Calculated properties

1. AlN (P63mc), ordered alloy with B on 1 of 8 Al sites, wurtzite structure, neutral Al7BN8 cell of symmetry P3m1, in tension along [0001], other stresses relaxed: HSE06 on r2SCAN geometries (remark: not checked against measurements; earlier instabilities weren't tested) theoretical tensile strength (estimated at the strain of the r2SCAN stress peak) 30.0 GPa
2. Si (Fd-3m, #227), ordered alloy with germanium at a site fraction x = 1/8 on the silicon sublattice, P-43m Si7Ge cell, zero net charge, [111] tensile loading, transverse and shear stresses relaxed: RPBE (remark: not checked against measurements; earlier instabilities weren't tested) ideal tensile strength (first maximum of the true stress) 17.4 GPa, engineering tensile strain at peak stress 17.5 %, relative change in theoretical tensile strength σ_th vs. the pure host -5.5 %